Computed values

crystal & functional & remark & result \\
\hline
a-Ge20Si49Te31 & r²SCAN with HSE06's shift & a learned potential made the glass; this method failed a lab check: Tauc gap, between like materials & calculated E_g (Tauc) 0.743 eV \\
amorphous La92Hf8 oxynitride with 8% N & r²SCAN+rVV10 & a learned potential made the glass & density ρ 6.407 g cm⁻³; Young modulus 78.1 GPa; avg. CN of cations 6.19; mean bond distance 2.436 Å; per-atom formation energy -3.45 eV/atom \\
amorphous Al91Si9 oxide & DFT (r2SCAN) & a learned potential made the glass & DC dielectric constant 9.14 \\
a-(SnO2)0.503(Ga2O3)0.198(ZnO)0.299 & DFT (r2SCAN) & a learned potential made the glass & DC dielectric constant 14.0 \\